According to PBE, MoSiC₂ in #156 (+2.4% biaxial strain in the (0001) plane, other dimensions held) has a density of states within about 0.2 eV of the Fermi energy of 0.312 states/eV per atom, an avg. Fermi velocity vF of 3.313 10⁵ m/s, an energy relative to the unstrained structure of 20.04 meV atom⁻¹ and a mean in-plane normal stress in the tension-positive convention of 10.76 GPa.